| Compound | Symmetry | Case | Theory | Result |
|---|---|---|---|---|
| (101) iron trialuminide surface | #136 | outermost layer Al, subsurface Al and Al | r²SCAN | work function 3.76 eV |
| (20-1) Ca3Zn2Al4 surface | #12 | outermost layer half a plane of Ca, subsurface Zn | r²SCAN | Ca surface-atom displacement along the outward normal, referenced to the slab center 0.11 Å |